Calculated properties

HSE06 (partly with r2SCAN force constants) + T-matrix and Boltzmann transport gives interstitial Ta in 4H-SiC [P63mc] (4H polytype, charge +3, no free-carrier scattering, 1e20 defects/cm³, averaged over directions) (remark: the same calculation in r2SCAN missed its lab check on dopants that give free carriers; the defect's scattering is probably a little low; from a small supercell, whose images affect the defect strongly) a drop in κ_lat at room temperature of 79 % and an additional thermal resistivity at room temperature of 7.8 m K/kW.
HSE06 (partly with r2SCAN force constants) + T-matrix and Boltzmann transport gives Ru_{Al} in zinc-blende aluminum monophosphide (charge +1, no free-carrier scattering, 1e20 defects/cm³) (remark: the same calculation in r2SCAN missed its lab check on dopants that give free carriers; the defect's scattering is probably a little low) a drop in κ_lat at room temperature of 53 % and an additional thermal resistivity at room temperature of 11 m K/kW.
PBEsol (partly with r2SCAN force constants) + T-matrix and Boltzmann transport gives As_{O} in cubic diindium trioxide (charge +3, As relaxed off the site, like an interstitial beside a vacancy, no free-carrier scattering, 1e20 defects/cm³) (remark: the same calculation in r2SCAN missed its lab check on dopants that give free carriers; the defect's scattering is probably a little low) a drop in κ_lat at room temperature of 46 % and an additional thermal resistivity at room temperature of 65 m K/kW.
PBEsol (partly with r2SCAN force constants) + T-matrix and Boltzmann transport predicts that Ni_{i} in indium monophosphide (InP) (charge +1, 1 unpaired electron, no free-carrier scattering, 1e20 defects/cm³) (remark: the same calculation in r2SCAN missed its lab check on dopants that give free carriers; the defect's scattering is probably a little low; leaves out scattering by the defect's spin or reorientation; from a small supercell, whose images affect the defect strongly; sensitive to a small gap between the defect's levels) has a drop in κ_lat at room temperature of 61 % and an additional thermal resistivity at room temperature of 30 m K/kW.
HSE06 (partly with r2SCAN force constants) + T-matrix and Boltzmann transport gives Co_{i} in aluminium nitride (AlN) (charge -1, no free-carrier scattering, 1e20 defects/cm³, averaged over directions) (remark: the same calculation in r2SCAN missed its lab check on dopants that give free carriers; the defect's scattering is probably a little low; from a small supercell, whose images affect the defect strongly) a drop in κ_lat at room temperature of 59 % and an additional thermal resistivity at room temperature of 4.3 m K/kW.
HSE06 (partly with r2SCAN force constants) + T-matrix and Boltzmann transport gives Ge on Zn's site in ZnTe [F-43m] (neutral, 1e20 defects/cm³) (remark: the same calculation in r2SCAN missed its lab check; from a small supercell, whose images affect the defect strongly) a drop in κ_lat at room temperature of 59 % and an additional thermal resistivity at room temperature of 81 m K/kW.
PBEsol (partly with r2SCAN force constants) + T-matrix and Boltzmann transport predicts that Au_{Zn} in zinc monoxide (ZnO) (charge +1, Au relaxed off the site, no free-carrier scattering, 1e20 defects/cm³, averaged over directions) (remark: the same calculation in r2SCAN missed its lab check on dopants that give free carriers; the defect's scattering is probably a little low; sensitive to a small gap between the defect's levels) has a drop in κ_lat at room temperature of 45 % and an additional thermal resistivity at room temperature of 18 m K/kW.
HSE06 (partly with r2SCAN force constants) + T-matrix and Boltzmann transport predicts that O_{Ge} in zinc-blende GeSi (ordered model, charge -1, 1 unpaired electron, O relaxed off the site, like an interstitial beside a vacancy, no free-carrier scattering, 1e20 defects/cm³) (remark: the same calculation in r2SCAN missed its lab check on dopants that give free carriers; leaves out scattering by the defect's spin or reorientation; from a small supercell, whose images affect the defect strongly; the real, disordered material conducts heat much less well) has a drop in κ_lat at room temperature of 74 % and an additional thermal resistivity at room temperature of 22 m K/kW.
HSE06 (partly with r2SCAN force constants) + T-matrix and Boltzmann transport gives W_{i} in cubic boron monoarsenide [No. 216] (neutral, 1e20 defects/cm³) (remark: the same calculation in r2SCAN missed its lab check; from a small supercell, whose images affect the defect strongly) a drop in κ_lat at room temperature of 95 % and an additional thermal resistivity at room temperature of 13 m K/kW.